silicon (111) surface terminated with one OH group per outermost atom, band of the Si-O stretch of OH bonded to Si (the higher in wavenumber of 2 such; one mode per cell) at the reacting site before the step O-H* + HfCl4 → O-HfCl3* + HCl, simulation cell of 1.2 nm² by rev-vdW-DF2 (remark: an idealized termination) → ν̃_harm 816 cm^-1
aqueous-phase Si–Cl bond breaking induced by the OH⁻ ion in Si(SiH3)3–Cl (model cluster for halogen-etched silicon), with 6 extra water molecules treated explicitly, 1 mol L⁻¹ etchant, direct pathway involving no adduct by ωB97M-V/SMD//B3LYP-D4 (remark: this method missed its lab check; the change with temperature is unreliable; rough, as its top isn't a saddle) → Gibbs free energy barrier at 80 °C (largest rise from the reactants or any preceding minimum) 38.0 kJ mol⁻¹, base-10 logarithm of the per-bond Eyring rate in s⁻¹ at 80 °C and an etchant concentration of 1 mol L⁻¹ 7.2
reactant complex (RC) of the oxidative addition Ru(CH2CHCH2)2(g) + N2H4(g) → Ru(CH2CHCH2)2(NH2)2(g), singlet state by PW6B95-D3(BJ)//ωB97X-D3(BJ) (remark: not checked against measurements) → H_rel (298 K, separated reactants as zero) -98.0 kJ mol⁻¹
silicon nitride wet-etch step in which H2O cleaves the Si-N bond of the model cluster Si(NH2)2(OH)-NHSiH3 in aqueous solution, 6 additional explicit water molecules, pure water, associative mechanism by PBE0-D3(BJ)/SMD//B3LYP-D4 (remark: this method missed its lab check; ωB97M-V's Si-N barriers are far below those from measured etch rates) → Gibbs free energy barrier at 25 °C (largest rise from the reactants or any preceding minimum) 43.9 kJ mol⁻¹, log10 of the Eyring rate constant per bond (s⁻¹) in pure water at 25 °C 5.1
reaction Hf(NH3)Cp2* → Hf(NH3)(Cp)* + (Cp)* on Hf/N-terminated HfN(100) by harmonic transition-state theory on optB88-vdW//rev-vdW-DF2 (remark: the same calculation in rev-vdW-DF2 missed its lab check on barriers; the barrier may be far too high, as the path may not begin at the reactant's lowest pose) → log10 of the forward rate constant in s⁻¹ at 200 °C 8.7, log10 of the forward rate constant in s⁻¹ at 300 °C 9.7, log10 of the forward rate constant in s⁻¹ at 400 °C 10.5, 300 °C reverse rate constant per site at unit coverages, log10(k/s⁻¹) 8.0
(0001) surface of AlN, three quarters of its topmost aluminum atoms capped by NH2 and the remainder by NH3, following adsorption of 2.0 HF per square nanometer, cell area 1.00 nm² by rev-vdW-DF2//r2SCAN+rVV10 (remark: the polar slab has an unscreened field) → vacuum-level shift ΔE_vac from the unmodified surface, with the slab-interior potential as reference -0.01 eV
argutite (germania), point defect Cr_Ge, charge 0, spin 1, about D2h symmetry, nucleus: Ge with 6 O at 1.88 to 1.92 Å, 3.43 Å from the atom with the most spin, mean of 4 alike by PBEsol on HSE06 geometries (remark: the isotropic part lacks core polarization) → ⁷³Ge isotropic HF parameter a -2.67 MHz, ⁷³Ge anisotropic hf coupling A_aniso (A∥ = A_iso + 2A_aniso) -0.14 MHz
arsenic selenide (As2Se3) in No. 12, point defect Li_i by DD-RSH-CAM (remark: the carriers may be the host's own; a lower state may be missing; a further charge may be stable; this method missed its lab check) → only stable charge state 1 e
alpha-cristobalite SiO2 (101) surface carrying 4.9 × 10¹⁴ single silanols/cm², band of the symmetric Si-C stretch of CH3 bonded to Si (mixed with the symmetric Si-O stretch of O bonded to two Si; one mode per cell) at the reacting site before the step O-SiMe3* + [AlMe2(OiPr)]2 → O-Al2Me3(OiPr)2* + SiMe4 (earlier: SiMe3(NMe2) binds at O-H and loses NMe2 as HNMe2), simulation cell of 1.6 nm² by r2SCAN+rVV10 (remark: not checked against measurements; less sure, as it couples to atoms that were held) → infrared intensity I_⊥ (per cell, field perpendicular to the surface plane) 5.7 km/mol
amorphous mixed oxide of indium, gallium and zinc in the atomic proportions 4:1:1, Ga atom (bonded to 5 O; 3.88 Å from the defect) at interstitial H (charge -1; as a hydroxyl; nearest metals Zn at 2.4 Å, In at 2.6 Å, In at 2.7 Å, In at 3.0 Å and In at 3.3 Å) by LAK on r2SCAN geometries (remark: such values missed their lab check; a learned potential made the glass; metals trap two of the electrons, and in HSE06 such forms are almost never as stable as charge +1; includes a lasting rearrangement of the glass; the sign means little, as η is near 1) → ⁷¹Ga quadrupole coupling constant (C_Q) 17.0 MHz
CH3CHOH on Ir(111) in the presence of preadsorbed Cp (1.9 × 10¹⁴ cm⁻²), A = 1.61 nm² by r2SCAN+rVV10//rev-vdW-DF2 (remark: the same calculation in rev-vdW-DF2 missed its lab check on clean surfaces; the layer has a lower arrangement that the search missed; the clean surface's cell may differ in width) → E_ads − E_ads(clean surface), positive if weaker 0.19 eV
substitutional Bi at the Σ7 (321)[-111] symmetric tilt grain boundary in fcc Au, 1 Bi per 0.32 nm² of GB, tension ⊥ GB, 0 K, fixed lateral cell, 44-site bicrystal, min. lateral size 5.1 Å, GB–GB distance 12 Å by GGA-PBEsol (remark: not checked against measurements; the boundary with Bi rearranged before its highest stress) → relative change in ideal tensile strength σ_max from the clean-boundary value -22.2 %
zinc-blende ZnS, point defect Ru_Zn by HSE → spectral width of the emission at T = 300 K (e⁻ capture, initial q = +1) 0.38 eV
reaction Me-amd* → CH3NC(CH3)NCH2* + H* on Ru(10-15) precovered with 3.0 O per nm², 1.35 nm² cell, Me-amd: N,N'-dimethylacetamidinate by harmonic transition-state theory on rev-vdW-DF2 (remark: this method missed its lab check on clean surfaces' barriers) → log10 of the forward rate constant in s⁻¹ at 200 °C 8.6, log10 of the forward rate constant in s⁻¹ at 300 °C 9.4, log10 of the forward rate constant in s⁻¹ at 400 °C 9.9, 300 °C reverse rate constant per site at unit coverages, log10(k/s⁻¹) 8.3
gas-phase dissociation NbHEt4 → NbEt4 + H by PBE0-D3(BJ)//ωB97X-D3(BJ) (remark: not checked against measurements) → bond dissociation energy (BDE) at 0 K 2.24 eV
the reaction Ni(EtCp)* → Ni* + (EtCp)* on Al-terminated NiAl(100) by harmonic transition-state theory on rev-vdW-DF2 (remark: this method missed its lab check on barriers) → log10 of the forward rate constant in s⁻¹ at 200 °C -1.4, log10 of the forward rate constant in s⁻¹ at 300 °C 0.9, log10 of the forward rate constant in s⁻¹ at 400 °C 2.6, 300 °C reverse rate constant per site at unit coverages, log10(k/s⁻¹) 0.7
α-aluminum oxide in No. 167, point defect F_O, charge -1, C1 symmetry, atom: the defect's F, with 2 Al as neighbours by r²SCAN → on-site IFC along the stiffest principal axis (rest of the lattice fixed) 21.2 eV/Å², self-force constant along the middle principal axis with the rest of the lattice frozen 11.1 eV/Å², minimum principal value of the onsite force-constant tensor Φ_ii (all other atoms clamped) 8.12 eV/Å²
adsorbed CH3CH splitting into adsorbed CH3 and CH on the η2-CuAl(001) slab (Al/Cu-terminated, axes b < c < a) by harmonic transition-state theory on r2SCAN+rVV10//rev-vdW-DF2 (remark: the same calculation in rev-vdW-DF2 missed its lab check on barriers) → log10 of the forward rate constant in s⁻¹ at 200 °C -6.6, log10 of the forward rate constant in s⁻¹ at 300 °C -3.2, log10 of the forward rate constant in s⁻¹ at 400 °C -0.7, 300 °C reverse rate constant per site at unit coverages, log10(k/s⁻¹) -6.5
diamond (carbon), point defect Pt_C, charge -2, spin 1, about C3v symmetry, nucleus: C with 4 C at 1.52 to 1.55 Å, 3.94 Å from the atom with the most spin, mean of 6 alike by r2SCAN on HSE06 geometries (remark: the ground state is unsure; in a test radical the isotropic part was over 25% off the all-electron value) → carbon-13 contact hyperfine coupling 25.4 MHz, b(¹³C) (where A∥ = a + 2b) 1.58 MHz
amorphous mixed oxide of indium, gallium and zinc in the atomic proportions 3:2:1, In atom (bonded to 6 O; 3.07 Å from the defect) at an O vacancy holding one H (charge -1; as H on metal; the missing O was bonded to 2 In and 1 Ga; nearest metals Ga at 1.7 Å, In at 1.8 Å, In at 2.2 Å, Ga at 3.1 Å and Ga at 3.4 Å) by HSE06 on r2SCAN geometries (remark: such values missed their lab check, which had only other elements; a learned potential made the glass; it may ionize in a larger cell; metals trap two of the electrons, and in HSE06 such forms are almost never as stable as charge +1) → ¹¹⁵In C_Q -171 MHz
amorphous form of In2O3, H atom (of a hydroxyl; nearest O at 0.968 and 2.20 Å; its O has In at 2.08 Å (which has 4 O), In at 2.31 Å (5 O)) at interstitial H (charge -1; as a hydroxyl; nearest metals In at 2.7 Å, In at 2.8 Å, In at 2.9 Å, In at 3.2 Å and In at 3.7 Å) by LAK on r2SCAN geometries (remark: such values missed their lab check, which had only other elements; a learned potential made the glass; metals trap two of the electrons, and in HSE06 such forms are almost never as stable as charge +1) → ²H C_Q 0.292 MHz, EFG tensor asymmetry 0.02
shorted thin-film capacitor of wurtzite-structured Ga0.67Sc0.33N(0001) with C-terminated TiC(111) as top and bottom electrodes, monodomain ordered-alloy slab of 8 cation planes, minority cations forming zigzag chains, NaCl-structure TiC strained to be commensurate with the slab by RPBE on r2SCAN+rVV10 geometries (remark: not checked against measurements; the electrode is strained by up to 6.3%; an electrode reconstructed; an interface reacted) → electric field across the film thickness (negative when opposing the polarisation) 0.8 MV/cm
m-zirconium dioxide, Nb_Zr–H_i pair, charge +1, spin 1/2, about C1 symmetry, nucleus: Zr with 7 O at 2.05 to 2.26 Å, 3.41 Å from the atom with the most spin by r2SCAN on HSE06 geometries (remark: hardly checked against measurements for such a metal; the isotropic part is numerically unsure by about 3 MHz; the isotropic part lacks core polarization; in a test radical the isotropic part was over 25% off the all-electron value) → isotropic component of the ⁹¹Zr hyperfine tensor -9.43 MHz
a single Al adatom at a B step (with a triangular microfacet), with Ge in every second site of its edge, of Al(111) by RPBE (remark: the same calculation in r2SCAN+rVV10 missed its lab check on barriers; the adatom is metastable, as it's lower once it enters or rearranges the surface; the added element's arrangement is assumed) → E_a for hopping on the upper terrace 0.035 eV, energy barrier for hops parallel to the step, at its lower edge 0.247 eV, energy barrier for an adatom at the upper step edge to hop down to the lower terrace 0.104 eV, Ehrlich–Schwöbel barrier via hopping (saddle-point energy at the step minus that on the terrace) 0.197 eV, step-descent barrier by exchange, from the upper step edge 0.015 eV, Ehrlich–Schwoebel barrier for exchange (step-descent saddle energy minus terrace saddle energy) 0.109 eV
2H-molybdenum disulphide, Se_S–Ti_Mo pair, 2H polytype, experimental lattice constants, charge state -2 by r²SCAN (remark: such values missed their lab check, which had only other elements) → initial-state chemical shift of the S 2p binding energy with respect to the defect-free host, averaged over 3 atoms located 2.5 Å from the center of the defect -1.32 eV, initial-state chemical shift of the Mo 3d binding energy with respect to the defect-free host, averaged over 2 atoms located 2.6 Å from the center of the defect -1.02 eV, initial-state S 2p core-level binding energy shift relative to the pristine crystal, averaged over 2 atoms at 3.4 Å from the defect center (lower value of 2 inequivalent site types at that distance) -1.34 eV, mean S 2p BE shift vs. defect-free bulk in the initial-state approximation (2 atoms 3.4 Å from the defect centre, higher-valued of 2 groups at this distance) -0.76 eV, initial-state chemical shift of the Mo 3d binding energy with respect to the defect-free host, averaged over 2 atoms located 3.4 Å from the center of the defect -0.95 eV, initial-state chemical shift of the S 2p binding energy with respect to the defect-free host, averaged over 2 atoms located 4.1 Å from the center of the defect -0.69 eV
Ru replacing Si at the Σ5 (310) symmetric tilt boundary about [001] in fluorite-structured CoSi2, A = 0.89 nm² per solute by r²SCAN (remark: not checked against measurements; the solute relaxes over 1 Å off that site) → solute segregation energy to the energetically preferred site from a substitutional site in bulk CoSi2 (negative if bound) -1.29 eV
borosilicate glass (BSG) with 4 B atoms per 15 Si atoms (Si30B8O72 cell), one NH3 molecule, at one cell's bottleneck, in a ring of 7 Si, 1 B and 8 O atoms, centred 1.77 Å from the nearest atom of the undisturbed glass, closest contact H to O 2.14 Å by r2SCAN+rVV10 (remark: not checked against measurements; the glass is a bond-switching model; a lower path may be missing) → permeation barrier (highest point on the lowest-barrier path through the glass, relative to the free gas) 0.36 eV, energy barrier for diffusion along the easiest path through the glass (highest point minus lowest-energy site) 1.60 eV, ΔE_ZPE for the barrier to permeation 0.10 eV
titanium (Ti) in No. 194, point defect Na_Ti by r²SCAN (remark: not checked against measurements) → solution energy of Na relative to bulk Na 2.46 eV
reaction Mo(PhMe)2* → Mo(PhMe)* + PhMe* on Mo(110) precovered with 9.1 O per nm², A = 1.75 nm² by harmonic transition-state theory on optB88-vdW//rev-vdW-DF2 (remark: the same calculation in rev-vdW-DF2 missed its lab check on clean surfaces' barriers; includes a transfer of charge that depends on the cell, and is probably overstated; the barrier may be too high, as the path starts above the reactants' lowest state; the path may rise further; only an estimate, as no saddle converged; may be too fast, as any rise to the separated fragments isn't counted) → log10 of the forward rate constant in s⁻¹ at 200 °C -7.3, log10 of the forward rate constant in s⁻¹ at 300 °C -4.0, log10 of the forward rate constant in s⁻¹ at 400 °C -1.6
iridium dioxide (IrO2) in No. 136, rutile structure, uniaxial tensile stress along [001] by r²SCAN (remark: run without spin, though a magnetic state lies lower at the highest stress; past the first instability in r2SCAN) → σ_true at 15% tensile strain 64.8 GPa, σ_true at 17.5% tensile strain 65.1 GPa, σ_true at 20% tensile strain 62.8 GPa
niobium disilicide (NbSi2) in No. 180, point defect Al_Si by RPBE on r2SCAN geometries (remark: not checked against measurements) → heat of solution of aluminum (references: bulk Al and bulk Si) 0.20 eV
fluorinated (110)-oriented rutile SnO2 with a surface fluorine concentration of 9.3 atoms nm⁻², ligand transfer F* + Sn(acac)2 → acac* + SnF(acac), which hands acac to a top Sn atom (originally bonded to 5 O and 1 F), cell area 1.29 nm² by RPBE//r2SCAN+rVV10 (remark: r2SCAN+rVV10 missed its lab check on barriers; a higher saddle may lie on the way; a lower path may exist; a structure isn't fully relaxed; crowded by its periodic images; its electronic state is in doubt; sensitive to the slab's thickness; the saddle may be that of another motion) → barrier height measured from the adsorbed state 4.36 eV, apparent activation barrier relative to the separated reactants 1.94 eV, reverse reaction barrier with the products still adsorbed 0.61 eV